Computed values

HSE06@PBE gives ordered Sn0.125Si0.875C [P3m1] (-3% uniaxial deformation along [11-20]) a calculated lowest direct bandgap of 2.941 eV.

In experiments on unstrained Si3N4 (γ, spinel, Fd-3m), the band gap is 5.05 eV (direct). GFN1-xTB (tight binding) predicts that beta-trisilicon tetranitride [P63/m] (+3.6% uniaxial deformation along [11-20]) has a calculated lowest direct bandgap of 4.863 eV.

HSE06@PBE predicts that Li2TaNbO6 [R3] (at 10 GPa) has a calculated lowest direct bandgap of 5.965 eV.

HSE06@PBE predicts that InGaAl2O6 [R3] (biaxially strained by +2% in the (0001) plane) has a calculated lowest direct bandgap of 4.356 eV.

DFT (PBEsol) predicts that Y2GeSiO7 [Cm] has a calculated lowest direct bandgap of 4.453 eV.

HSE06 hybrid DFT gives Ba3Hf2O7 [I4/mmm] (P = 1.5 GPa) a calculated lowest direct bandgap of 5.310 eV.

GLLB-SC predicts that GeC3O8 [C2] (biaxially strained by +4.5% in the (001) plane) has a calculated lowest direct bandgap of 7.016 eV.

DFT (PBEsol) gives Ca4PSbO [I4mm] (biaxially strained by -0.8% in the (001) plane) a calculated lowest direct bandgap of 1.196 eV.